First-principles data

PBEsol gives Zn5S2Se2Te (No. 160) an atomic volume of 18.2 Å3/atom.
PET-MAD-S 1.6 (machine-learned potential) gives Ti8Pb (No. 139) a lowest zone-centre optic mode frequency (negative when imaginary) of 103.7 cm^-1.
rev-vdW-DF2 gives TeS2 (No. 164) an incompressibility of 32 GPa.
PBEsol predicts that CdSnS (No. 11) has an incompressibility of 33 GPa.